First-principles data

Q: What does PET-MAD-S 1.6 (machine-learned potential) give for Sn5HgSe6 (C2/m)?
A: The volume is 27 Å^3/atom.